| formula | symmetry | functional | remark | formation energy from the elements [eV per atom] |
|---|---|---|---|---|
| InSc5N5Sb | P3m1 | DFT-LDA | doubtful: it includes the strain energy of another functional's geometry | -1.44 |
| Mg-Sc compound Mg2Sc | P6_3/mmc | MACE-MPA-0 (machine-learned potential) | - | 0.02 |